[PBEsol] Li2AuSn (space group F-43m): density of states within about 0.2 eV of the Fermi level = 0.251 states/eV per atom, mean Fermi velocity = 10.51 10⁵ m/s, shear modulus (Hill average) = 28.60 GPa, Young's modulus (Hill average) = 74.97 GPa, elastic constant C11 = 80.50 GPa, elastic constant C12 = 58.71 GPa